- La₂CuGa₄Al₃ (space group P-4m2, tetragonal), neutral Al vacancy (V_{Al}) (5-fold site), 30-atom cell: N12 (remark: doubtful: the average over energy may be far from the value at the Fermi level itself, and can even change the other way) DOS near EF (about ±0.4 eV) 0.359 states/eV per atom
- cubic perovskite BaMoO3 (space group Pm-3m), Te substituting for Mo, 25% Te: HSE06 (remark: doubtful: the cell's symmetry or starting geometry may have kept it from a lower structure) DOS near EF (about ±0.4 eV) 0.131 states/eV per atom
- Fe₂Co(11-20) (space group P-6m2, hexagonal), 4.9 Å film: HSE06 DOS near EF (about ±0.2 eV) 0.202 states/eV per atom, spin polarisation in the vicinity of the Fermi level -15.71 %, maximum local spin moment 3.297 Bohr magnetons
- Ti₆PtSn (space group Pm-3, cubic), neutral Pt vacancy (V_{Pt}), 32-atom cell, from the pure elements: HSE06 (remark: doubtful: it includes the strain energy of another functional's geometry) defect formation enthalpy ΔHf 6.4 eV
- FeCoNi₁₀ (space group C2/m, monoclinic): r²SCAN (remark: doubtful: two programs disagree under PBEsol) magnetic moment 1.0 Bohr magnetons per atom
- MgMnF₄(001) (space group C2/c, monoclinic), 5.5 Å film: vdW-DF2 (remark: doubtful: it includes the strain energy of another functional's geometry) specific surface energy 0.7 J m-2
- TiVSn (space group I4/mmm, tetragonal): SCAN+rVV10 DOS near EF (about ±0.2 eV) 0.634 states/eV per atom
- Cu2ZnSiS4 (space group Pmn21), Fe substituting for Cu, 1 in 8: r²SCAN substitution energy 0.8 eV
- MgLa2MnO6 (space group R-3), (11-20) surface, 11.0 Å film: r2SCAN+rVV10 (remark: doubtful: the result may have an error that comes from the set-up or the analysis) maximum local spin moment 2.564 Bohr magnetons
- neptunium triiodide (space group Cmcm, orthorhombic): HISS maximum local spin moment 3.888 Bohr magnetons
- Cd4ZnO5 (space group R3m), Cu substituting for Zn, 1 in 4: r²SCAN lattice parameter a 3.495 angstrom, c-axis length 43.44 angstrom, ⟨d⟩ from the doped site to its 4 NNs 2.044 angstrom, volumetric strain based on volume per atom -0.108 %
- SrFeN2 (space group P21/c), (110) surface, 8.8 Å film: r²SCAN computed Eg 0.0 eV